compound & space group & method & average volume per atom [Å3/atom] \\
\hline
Rb3PtO2 & Pnnm & r²SCAN+rVV10 & 24.4 \\
YPd3AuB & P6/mmm, no. 191 & DFT (r2SCAN) & 16.3 \\
LiBaIn & I4/mmm, no. 139 & DFT (r2SCAN) & 33.6 \\
La6RhSb2 & P-62m & r²SCAN+rVV10 & 30.9 \\
TaMnFeSi & F-43m, no. 216 & DFT (r2SCAN) & 12.2 \\
Cu2CoFe3(PO4)6 & R3 & r²SCAN+U & 11.8 \\
ordered Rb0.5K0.5EuBi & P4mm, no. 99 & r²SCAN+rVV10 & 43.8 \\
BaPt2GeSi & P4/nmm, no. 129 & DFT (r2SCAN) & 20.1 \\
YZrCu2Ga2 & P-6m2, no. 187 & DFT (r2SCAN) & 17.9 \\
LiMg(NH3)2(BH4)3 & P63/m, no. 176 & DFT (r2SCAN) & 8.2 \\
KCrF4 & Cmcm, no. 63 & r²SCAN+U & 14.9 \\
LaNiRhSn2 & P4/nmm & DFT (r2SCAN) & 21.2 \\
YRu2SiP & I4mm, no. 107 & DFT (r2SCAN) & 16.0 \\
Ba2HgSbP & P21/m & r²SCAN+rVV10 & 35.2 \\
Na2Sr6Rh & Fm-3m, no. 225 & DFT (r2SCAN) & 47.3 \\
PdIrBr6 & C2/m, no. 12 & r²SCAN+rVV10 & 26.7 \\